DFT results

Crystal, Case, Theory, Result
neutral C atom interacting with a neutral Cl atom in vacuum, "lowest electronic state found, positive if the Cl end is positive", scalar-relativistic r2SCAN, dipole moment (0.1 Å apart) 3.34 D; dipole moment (0.125 Å apart) 3.26 D; dipole moment (0.15 Å apart) 3.16 D; dipole moment (0.2 Å apart) 3.07 D; dipole moment (0.25 Å apart) -4.26 D; dipole moment (0.3 Å apart) -4.20 D
gaseous SiH2(NMe2)2, name: bis(dimethylamino)silane, ωB97M-V without VV10//ωB97X-D3(BJ), dipole moment 0.88 D
neutral Ni atom interacting with a neutral Br atom in vacuum, "lowest electronic state found, positive if the Br end is positive", scalar-relativistic r2SCAN, dipole moment (0.6 Å apart) -0.39 D; dipole moment (0.7 Å apart) 0.14 D; dipole moment (0.8 Å apart) 1.42 D; dipole moment (0.9 Å apart) 0.56 D; dipole moment (1 Å apart) -0.37 D; dipole moment (1.1 Å apart) -0.71 D
gaseous SbH2(OiPr), -, PBE0-D3(BJ), dipole moment 0.95 D; HOMO energy -7.53 eV; computed HOMO-LUMO gap 6.51 eV; zero-point energy 292.5 kJ/mol; standard entropy at 298 K 370 J/(mol K); harmonic wavenumber of the strongest infrared band 1908 cm-1
gaseous Te2, name: ditellurium, ωB97M-V without VV10//ωB97X-D3(BJ), dipole moment 0.01 D
gaseous SiH2ClOC(CH3)(CHC(CH3)(O)), -, ωB97X-D3(BJ), dipole moment 7.00 D
neutral Ca atom interacting with a neutral Sc atom in vacuum, "lowest electronic state found, positive if the Sc end is positive", scalar-relativistic r2SCAN, dipole moment (0.2 Å apart) -0.66 D; dipole moment (0.25 Å apart) -0.50 D; dipole moment (0.3 Å apart) -0.63 D; dipole moment (0.35 Å apart) -0.66 D; dipole moment (0.4 Å apart) 0.47 D; dipole moment (0.45 Å apart) 1.55 D
"gaseous CuC14H25N2O, the monomer of Cu2(C14H25N2O)2 (C14H25N2O has SMILES COC(=NC1CCCCC1)[N-]C1CCCCC1)", "from the crystal with space group P21/c, 2 formula units per primitive cell", rev-vdW-DF2, dipole moment 1.13 D; lowest harmonic wavenumber 21 cm-1
neutral C atom interacting with a neutral Br atom in vacuum, "lowest electronic state found, positive if the Br end is positive", scalar-relativistic r2SCAN, dipole moment (0.125 Å apart) 0.73 D; dipole moment (0.15 Å apart) 0.50 D; dipole moment (0.2 Å apart) 0.19 D; dipole moment (0.25 Å apart) 0.08 D; dipole moment (0.3 Å apart) -0.81 D; dipole moment (0.35 Å apart) -0.07 D
gaseous Re(CO)5, -, PBE0-D3(BJ), dipole moment 0.62 D; HOMO energy -5.99 eV; computed HOMO-LUMO gap 2.30 eV; zero-point energy 110.8 kJ/mol; standard entropy at 298 K 446 J/(mol K); harmonic wavenumber of the strongest infrared band 2094 cm-1
an isolated pair of neutral Cu and Ga atoms, "lowest electronic state found, positive if the Ga end is positive", scalar-relativistic r2SCAN, dipole moment (1.2 Å apart) 0.47 D; dipole moment (1.3 Å apart) 0.32 D; dipole moment (1.4 Å apart) 0.46 D; dipole moment (1.5 Å apart) 0.28 D; dipole moment (1.6 Å apart) 0.15 D; dipole moment (1.8 Å apart) 0.07 D
gaseous Hf(OSiCl(OSiH3)2)Cp2Cl, -, ωB97X-D3(BJ), dipole moment 4.59 D
an isolated pair of neutral Al and S atoms, "lowest electronic state found, positive if the S end is positive", scalar-relativistic r2SCAN, dipole moment (0.4 Å apart) -0.06 D; dipole moment (0.45 Å apart) -1.41 D; dipole moment (0.5 Å apart) -0.27 D; dipole moment (0.6 Å apart) -0.27 D; dipole moment (0.7 Å apart) -0.09 D; dipole moment (0.8 Å apart) 0.19 D
neutral Ar atom interacting with a neutral Fe atom in vacuum, "lowest electronic state found, positive if the Fe end is positive", scalar-relativistic r2SCAN, dipole moment (0.2 Å apart) -4.22 D; dipole moment (0.25 Å apart) -4.65 D; dipole moment (0.3 Å apart) -5.55 D; dipole moment (0.35 Å apart) -3.41 D; dipole moment (0.4 Å apart) -2.58 D; dipole moment (0.45 Å apart) -2.28 D
gaseous PbO, name: lead monoxide, ωB97M-V without VV10//ωB97X-D3(BJ), dipole moment 4.97 D
neutral Cl atom interacting with a neutral Rb atom in vacuum, "lowest electronic state found, positive if the Rb end is positive", scalar-relativistic r2SCAN, dipole moment (0.2 Å apart) 0.25 D; dipole moment (0.25 Å apart) -1.43 D; dipole moment (0.3 Å apart) -2.10 D; dipole moment (0.35 Å apart) -2.03 D; dipole moment (0.4 Å apart) -1.83 D; dipole moment (0.45 Å apart) -1.82 D
gaseous LiI, -, PBE0-D3(BJ), dipole moment 7.27 D; HOMO energy -6.36 eV; computed HOMO-LUMO gap 4.84 eV; zero-point energy 3.0 kJ/mol; standard entropy at 298 K 232 J/(mol K); harmonic wavenumber of the strongest infrared band 501 cm-1
an isolated pair of neutral Y and Pd atoms, "lowest electronic state found, positive if the Pd end is positive", scalar-relativistic r2SCAN, dipole moment (2.2 Å apart) -2.65 D
gaseous HfBr3, -, PBE0-D3(BJ), dipole moment 0.01 D; HOMO energy -6.07 eV; computed HOMO-LUMO gap 3.65 eV; zero-point energy 5.6 kJ/mol; standard entropy at 298 K 375 J/(mol K); harmonic wavenumber of the strongest infrared band 276 cm-1
gaseous Pt(PMe3), name: (trimethylphosphine)platinum, ωB97M-V without VV10//ωB97X-D3(BJ), dipole moment 2.13 D
gaseous Ni(NH2), name: amidonickel, ωB97M-V without VV10//ωB97X-D3(BJ), dipole moment 2.28 D
gaseous MgEt(OH), name: ethyl(hydroxo)magnesium, ωB97M-V without VV10//ωB97X-D3(BJ), dipole moment 0.11 D
gaseous Y(NMe2)3, -, PBE0-D3(BJ), dipole moment 0.42 D; HOMO energy -5.44 eV; computed HOMO-LUMO gap 4.24 eV; zero-point energy 634.8 kJ/mol; standard entropy at 298 K 531 J/(mol K); harmonic wavenumber of the strongest infrared band 2944 cm-1
gaseous Hf(NMe2)3(OEt), name: tris(dimethylamido)(ethoxo)hafnium, ωB97M-V without VV10//ωB97X-D3(BJ), dipole moment 0.56 D